DFT results

* SrCaPdNiAs4 in P1, No. 1: DFT-r2SCAN ρ 6.007 g/cm^3, mean NN distance 2.611 Å, a-axis length 6.294 Å, b lattice parameter 6.296 Å, c-axis lattice parameter 8.555 Å, Sr–neighbour distance averaged over the 15 closest atoms 3.340 Å
* Hf3Cr3AsP2 in P-62m, No. 189: MACE-MPA-0 (machine-learned potential) stiffness matrix element C44 105.1 GPa, max. Γ phonon freq. (computed cell) 309.7 1/cm, enthalpy of mixing ΔH_mix from the P-62m end members HfCrP and HfCrAs 51.49 meV/atom, νH 0.311, vL (polycrystal) 5.137 km/s, aggregate shear-wave velocity VS 2.692 km/s
* chalcopyrite-type ZnGeP2, Mg_Zn defect, 1 in 8: SevenNet-0 (machine-learned potential) energy of substitution -0.2 eV
* Cd2SnPbP3Sb in P1: DFT-r2SCAN ρ 5.590 g/cm^3, mean NN distance 2.591 Å, a-axis length 6.098 Å, b lattice parameter 6.159 Å, c-axis lattice parameter 7.418 Å, Sn–neighbour distance averaged over the 4 closest atoms 2.604 Å